First-principles data

r²SCAN+rVV10 run on monoclinic Cr2Rb2Te2S in P2/m finished: formation energy from the elements = -0.83 eV per atom
r²SCAN run on tetragonal MoVC in I4_1md finished: calculated energy band gap = 0.00 eV; vs observed: MoVC (hexagonal): band gap 0 eV (a metal, no gap)
r²SCAN run on hexagonal Sc2CO in P6_3mc finished: cell volume per atom = 13.5 Å3/atom
r²SCAN+rVV10 run on orthorhombic CoMn3P3 in Cmc2_1 finished: cell volume per atom = 12.9 Å3/atom
r²SCAN run on HfTi2O in Cmmm, (100) surface finished: WF = 4.00 eV
r²SCAN run on monoclinic BeCN2 in Cc finished: calculated density = 2.77 g/cm3, E_hull (compound itself excluded from the hull) = 53 meV atom⁻¹, cohesive energy E_c = 5.79 eV per atom
r²SCAN run on tetragonal BaS2 in I4/mmm finished: net magnetization = 0.00 Bohr magnetons per atom
the RPA on the volume (on r²SCAN's orbitals) run on orthorhombic AlCo2CaSi2 in Pmm2 finished: volume in the random-phase approximation = 15.46 Å3/atom